First-principles data

SevenNet-l3i5 (machine-learned potential) predicts that CdPbSiTe4 in R3m has a bulk modulus of 36 GPa.

SevenNet-0 (machine-learned potential) predicts that NbO4Sc in Cmmm has a bulk modulus of 178 GPa.

SevenNet-0 (machine-learned potential) predicts that HfNbO8Zr2 in C222 has a bulk modulus of 154 GPa.

GFN1-xTB (tight binding) gives CSi7 in I-42m a bulk modulus of 108 GPa.

PBEsol gives As2Ga6PSb3 in Pm a bulk modulus of 60 GPa.

PBE gives HfSnSi2O8 in I-4m2 a bulk modulus of 198 GPa.

MACE-MPA-0 (machine-learned potential) predicts that AlGa2InO6 in R3 has a bulk modulus of 184 GPa.

PET-MAD-S 1.6 (machine-learned potential) predicts that Ge3Si12Sn in R3m has a bulk modulus of 80 GPa.

PET-OMat-S (machine-learned potential) predicts that ZrTa2TiSi4 in Pmmm has a bulk modulus of 152 GPa.

SevenNet-l3i5 (machine-learned potential) predicts that MnSi2 in I4/mcm has a bulk modulus of 160 GPa.

MACE-MPA-0 (machine-learned potential) gives ZnSiN2 in P-6m2 a bulk modulus of 207 GPa.

PET-MAD-S 1.6 (machine-learned potential) gives CHf2Mo2N3 in P-6m2 a bulk modulus of 276 GPa.

GFN1-xTB (tight binding) gives Bi3SeTe2 in P3m1 a bulk modulus of 63 GPa.

WC gives HgNa4Sb2 in R-3m a bulk modulus of 19 GPa.

Experimentally, FK (Fm-3m) has a bulk modulus of 30.22 GPa (298 K, isothermal). SCAN gives NaCl-type FK a bulk modulus of 38 GPa.

MACE-MPA-0 (machine-learned potential) gives AgCs2F6Ga in Fm-3m a bulk modulus of 38 GPa.